{"compound": "CuPd₂La₃", "space_group": "P4/mmm, no. 123", "method": "r2SCAN meta-GGA", "plasma energy [eV]": 4.13, "r.m.s. Fermi speed [×10⁵ m/s]": 4.87, "ρ·λ [×10⁻¹⁶ Ω m²]": 15.0, "smallest principal plasma frequency [eV]": 3.58, "Drude plasma energy (maximum over directions) [eV]": 4.38, "ρ_0λ along the best axis [×10⁻¹⁶ Ω m²]": 13.1}
{"compound": "Bi₆AuAg", "space_group": "R-3, no. 148", "method": "r²SCAN+rVV10", "plasma energy [eV]": 5.36, "r.m.s. Fermi speed [×10⁵ m/s]": 7.98, "ρ·λ [×10⁻¹⁶ Ω m²]": 14.9, "smallest principal plasma frequency [eV]": 5.34, "Drude plasma energy (maximum over directions) [eV]": 5.38, "ρ_0λ along the best axis [×10⁻¹⁶ Ω m²]": 14.8}
{"compound": "Ta4InSnC2", "space_group": "P-6m2", "method": "r2SCAN meta-GGA", "plasma energy [eV]": 4.90, "r.m.s. Fermi speed [×10⁵ m/s]": 6.05, "ρ·λ [×10⁻¹⁶ Ω m²]": 13.6, "smallest principal plasma frequency [eV]": 2.03, "Drude plasma energy (maximum over directions) [eV]": 5.82, "ρ_0λ along the best axis [×10⁻¹⁶ Ω m²]": 9.80}
{"compound": "CrMn6P4", "space_group": "P-6m2", "method": "r2SCAN meta-GGA", "plasma energy [eV]": 2.37, "r.m.s. Fermi speed [×10⁵ m/s]": 2.80, "ρ·λ [×10⁻¹⁶ Ω m²]": 27.4, "smallest principal plasma frequency [eV]": 2.29, "Drude plasma energy (maximum over directions) [eV]": 2.53, "ρ_0λ along the best axis [×10⁻¹⁶ Ω m²]": 21.7}
{"compound": "Al₂Au₄CuSr", "space_group": "R-3m, no. 166", "method": "r2SCAN meta-GGA", "plasma energy [eV]": 5.64, "r.m.s. Fermi speed [×10⁵ m/s]": 8.31, "ρ·λ [×10⁻¹⁶ Ω m²]": 13.8, "smallest principal plasma frequency [eV]": 2.88, "Drude plasma energy (maximum over directions) [eV]": 6.61, "ρ_0λ along the best axis [×10⁻¹⁶ Ω m²]": 10.6}
{"compound": "Y2Rh3PtGa4", "space_group": "P-4m2", "method": "r2SCAN meta-GGA", "plasma energy [eV]": 4.50, "r.m.s. Fermi speed [×10⁵ m/s]": 5.57, "ρ·λ [×10⁻¹⁶ Ω m²]": 14.0, "smallest principal plasma frequency [eV]": 3.74, "Drude plasma energy (maximum over directions) [eV]": 4.83, "ρ_0λ along the best axis [×10⁻¹⁶ Ω m²]": 11.5}
{"compound": "RhFe₂Sc₈", "space_group": "C2/m, no. 12", "method": "r2SCAN meta-GGA", "plasma energy [eV]": 1.71, "r.m.s. Fermi speed [×10⁵ m/s]": 1.75, "ρ·λ [×10⁻¹⁶ Ω m²]": 31.8, "smallest principal plasma frequency [eV]": 1.42, "Drude plasma energy (maximum over directions) [eV]": 1.86, "ρ_0λ along the best axis [×10⁻¹⁶ Ω m²]": 26.2}
{"compound": "ZnCu₂Ti", "space_group": "Fm-3m, no. 225", "method": "r2SCAN meta-GGA", "plasma energy [eV]": 4.30, "r.m.s. Fermi speed [×10⁵ m/s]": 4.89, "ρ·λ [×10⁻¹⁶ Ω m²]": 13.4}
{"compound": "La6SeBr8", "space_group": "R-3", "method": "r²SCAN+rVV10", "plasma energy [eV]": 3.08, "r.m.s. Fermi speed [×10⁵ m/s]": 4.64, "ρ·λ [×10⁻¹⁶ Ω m²]": 26.1, "smallest principal plasma frequency [eV]": 0.27, "Drude plasma energy (maximum over directions) [eV]": 3.77, "ρ_0λ along the best axis [×10⁻¹⁶ Ω m²]": 17.5}
{"compound": "CaHf2ZrN4", "space_group": "Imma", "method": "r2SCAN meta-GGA", "plasma energy [eV]": 5.51, "r.m.s. Fermi speed [×10⁵ m/s]": 8.34, "ρ·λ [×10⁻¹⁶ Ω m²]": 14.2, "smallest principal plasma frequency [eV]": 5.26, "Drude plasma energy (maximum over directions) [eV]": 5.68, "ρ_0λ along the best axis [×10⁻¹⁶ Ω m²]": 13.5}
{"compound": "AuNi₄Dy", "space_group": "F-43m, no. 216", "method": "r2SCAN meta-GGA", "plasma energy [eV]": 3.17, "r.m.s. Fermi speed [×10⁵ m/s]": 2.43, "ρ·λ [×10⁻¹⁶ Ω m²]": 15.4, "degree of spin polarization of the current [%]": -8}
{"compound": "Zn₂Ni₉Y", "space_group": "R-3m, no. 166", "method": "r2SCAN meta-GGA", "plasma energy [eV]": 3.49, "r.m.s. Fermi speed [×10⁵ m/s]": 2.89, "ρ·λ [×10⁻¹⁶ Ω m²]": 13.6, "smallest principal plasma frequency [eV]": 2.97, "Drude plasma energy (maximum over directions) [eV]": 3.73, "ρ_0λ along the best axis [×10⁻¹⁶ Ω m²]": 12.3}
{"compound": "Sr2LaZn9", "space_group": "R-3m", "method": "r2SCAN meta-GGA", "plasma energy [eV]": 4.12, "r.m.s. Fermi speed [×10⁵ m/s]": 5.31, "ρ·λ [×10⁻¹⁶ Ω m²]": 16.3, "smallest principal plasma frequency [eV]": 3.69, "Drude plasma energy (maximum over directions) [eV]": 4.32, "ρ_0λ along the best axis [×10⁻¹⁶ Ω m²]": 15.2}
{"compound": "YAl", "space_group": "Cmcm", "method": "r2SCAN meta-GGA", "plasma energy [eV]": 3.23, "r.m.s. Fermi speed [×10⁵ m/s]": 4.00, "ρ·λ [×10⁻¹⁶ Ω m²]": 19.7, "smallest principal plasma frequency [eV]": 2.71, "Drude plasma energy (maximum over directions) [eV]": 3.65, "ρ_0λ along the best axis [×10⁻¹⁶ Ω m²]": 15.3}
{"compound": "GaZnLi₃", "space_group": "P2₁/m, no. 11", "method": "r2SCAN meta-GGA", "plasma energy [eV]": 5.40, "r.m.s. Fermi speed [×10⁵ m/s]": 8.52, "ρ·λ [×10⁻¹⁶ Ω m²]": 15.1, "smallest principal plasma frequency [eV]": 3.90, "Drude plasma energy (maximum over directions) [eV]": 6.65, "ρ_0λ along the best axis [×10⁻¹⁶ Ω m²]": 10.2}
{"compound": "PdBaAs", "space_group": "I4₁md, no. 109", "method": "r²SCAN+rVV10", "plasma energy [eV]": 3.13, "r.m.s. Fermi speed [×10⁵ m/s]": 4.22, "ρ·λ [×10⁻¹⁶ Ω m²]": 22.3, "smallest principal plasma frequency [eV]": 2.44, "Drude plasma energy (maximum over directions) [eV]": 3.42, "ρ_0λ along the best axis [×10⁻¹⁶ Ω m²]": 18.6}
{"compound": "SrLa2Ga4", "space_group": "Immm", "method": "r2SCAN meta-GGA", "plasma energy [eV]": 2.14, "r.m.s. Fermi speed [×10⁵ m/s]": 3.00, "ρ·λ [×10⁻¹⁶ Ω m²]": 35.1, "smallest principal plasma frequency [eV]": 1.62, "Drude plasma energy (maximum over directions) [eV]": 2.86, "ρ_0λ along the best axis [×10⁻¹⁶ Ω m²]": 21.3}
{"compound": "CaAuSi", "space_group": "C2/m", "method": "r2SCAN meta-GGA", "plasma energy [eV]": 4.28, "r.m.s. Fermi speed [×10⁵ m/s]": 6.48, "ρ·λ [×10⁻¹⁶ Ω m²]": 18.9, "smallest principal plasma frequency [eV]": 3.12, "Drude plasma energy (maximum over directions) [eV]": 4.76, "ρ_0λ along the best axis [×10⁻¹⁶ Ω m²]": 15.8}
{"compound": "ZnAuTi₆", "space_group": "Pm-3, no. 200", "method": "r2SCAN meta-GGA", "plasma energy [eV]": 2.45, "r.m.s. Fermi speed [×10⁵ m/s]": 1.88, "ρ·λ [×10⁻¹⁶ Ω m²]": 16.4}
{"compound": "Ni₈V₂Ge", "space_group": "C2/m, no. 12", "method": "r2SCAN meta-GGA", "plasma energy [eV]": 2.49, "r.m.s. Fermi speed [×10⁵ m/s]": 1.87, "ρ·λ [×10⁻¹⁶ Ω m²]": 16.7, "smallest principal plasma frequency [eV]": 2.26, "Drude plasma energy (maximum over directions) [eV]": 2.75, "ρ_0λ along the best axis [×10⁻¹⁶ Ω m²]": 13.7}
{"compound": "Ba2Al7Si", "space_group": "P-4m2", "method": "r2SCAN meta-GGA", "plasma energy [eV]": 4.19, "r.m.s. Fermi speed [×10⁵ m/s]": 8.04, "ρ·λ [×10⁻¹⁶ Ω m²]": 24.6, "smallest principal plasma frequency [eV]": 1.36, "Drude plasma energy (maximum over directions) [eV]": 5.04, "ρ_0λ along the best axis [×10⁻¹⁶ Ω m²]": 17.4}
{"compound": "Cu₃NiMg₄", "space_group": "P4/mmm, no. 123", "method": "r2SCAN meta-GGA", "plasma energy [eV]": 7.00, "r.m.s. Fermi speed [×10⁵ m/s]": 9.10, "ρ·λ [×10⁻¹⁶ Ω m²]": 9.45, "smallest principal plasma frequency [eV]": 6.81, "Drude plasma energy (maximum over directions) [eV]": 7.09, "ρ_0λ along the best axis [×10⁻¹⁶ Ω m²]": 9.14}
{"compound": "Co2Te5", "space_group": "C2/c", "method": "r2SCAN meta-GGA", "plasma energy [eV]": 2.26, "r.m.s. Fermi speed [×10⁵ m/s]": 3.53, "ρ·λ [×10⁻¹⁶ Ω m²]": 37.0, "smallest principal plasma frequency [eV]": 2.05, "Drude plasma energy (maximum over directions) [eV]": 2.46, "ρ_0λ along the best axis [×10⁻¹⁶ Ω m²]": 33.5}
{"compound": "AgMgYCa", "space_group": "P4mm, no. 99", "method": "r2SCAN meta-GGA", "plasma energy [eV]": 3.81, "r.m.s. Fermi speed [×10⁵ m/s]": 4.77, "ρ·λ [×10⁻¹⁶ Ω m²]": 17.0, "smallest principal plasma frequency [eV]": 3.24, "Drude plasma energy (maximum over directions) [eV]": 4.06, "ρ_0λ along the best axis [×10⁻¹⁶ Ω m²]": 15.6}
{"compound": "CoNi", "space_group": "Cm", "method": "r2SCAN meta-GGA", "plasma energy [eV]": 6.55, "r.m.s. Fermi speed [×10⁵ m/s]": 4.55, "ρ·λ [×10⁻¹⁶ Ω m²]": 7.45, "smallest principal plasma frequency [eV]": 6.07, "Drude plasma energy (maximum over directions) [eV]": 7.34, "ρ_0λ along the best axis [×10⁻¹⁶ Ω m²]": 5.56}
{"compound": "In₄Co₂Zr₄Mg", "space_group": "P2/m, no. 10", "method": "r2SCAN meta-GGA", "plasma energy [eV]": 2.46, "r.m.s. Fermi speed [×10⁵ m/s]": 2.98, "ρ·λ [×10⁻¹⁶ Ω m²]": 26.4, "smallest principal plasma frequency [eV]": 1.80, "Drude plasma energy (maximum over directions) [eV]": 3.14, "ρ_0λ along the best axis [×10⁻¹⁶ Ω m²]": 17.7}
{"compound": "Zn₂Ag₄Zr₃", "space_group": "Cccm, no. 66", "method": "r2SCAN meta-GGA", "plasma energy [eV]": 3.82, "r.m.s. Fermi speed [×10⁵ m/s]": 5.51, "ρ·λ [×10⁻¹⁶ Ω m²]": 21.0, "smallest principal plasma frequency [eV]": 2.20, "Drude plasma energy (maximum over directions) [eV]": 5.83, "ρ_0λ along the best axis [×10⁻¹⁶ Ω m²]": 9.98}
{"compound": "AuBi2", "space_group": "Fm-3m", "method": "r²SCAN+rVV10", "plasma energy [eV]": 6.77, "r.m.s. Fermi speed [×10⁵ m/s]": 13.6, "ρ·λ [×10⁻¹⁶ Ω m²]": 15.3}
{"compound": "Rh₅Tb₈C₁₂", "space_group": "C2/m, no. 12", "method": "r2SCAN meta-GGA", "plasma energy [eV]": 2.32, "r.m.s. Fermi speed [×10⁵ m/s]": 3.84, "ρ·λ [×10⁻¹⁶ Ω m²]": 37.6, "smallest principal plasma frequency [eV]": 1.62, "Drude plasma energy (maximum over directions) [eV]": 2.86, "ρ_0λ along the best axis [×10⁻¹⁶ Ω m²]": 27.1}
{"compound": "Ag₅Mg₄Sc", "space_group": "P4/mmm, no. 123", "method": "r2SCAN meta-GGA", "plasma energy [eV]": 6.12, "r.m.s. Fermi speed [×10⁵ m/s]": 8.51, "ρ·λ [×10⁻¹⁶ Ω m²]": 11.8, "smallest principal plasma frequency [eV]": 5.46, "Drude plasma energy (maximum over directions) [eV]": 6.43, "ρ_0λ along the best axis [×10⁻¹⁶ Ω m²]": 10.4}
{"compound": "TaNbFe2", "space_group": "Fm-3m", "method": "r2SCAN meta-GGA", "plasma energy [eV]": 5.20, "r.m.s. Fermi speed [×10⁵ m/s]": 4.67, "ρ·λ [×10⁻¹⁶ Ω m²]": 8.92, "degree of spin polarization of the current [%]": 58}
{"compound": "ThPo₂Cl₂", "space_group": "C2/m, no. 12", "method": "r²SCAN+rVV10", "plasma energy [eV]": 3.62, "r.m.s. Fermi speed [×10⁵ m/s]": 8.92, "ρ·λ [×10⁻¹⁶ Ω m²]": 38.0, "smallest principal plasma frequency [eV]": 0.13, "Drude plasma energy (maximum over directions) [eV]": 5.55, "ρ_0λ along the best axis [×10⁻¹⁶ Ω m²]": 19.5}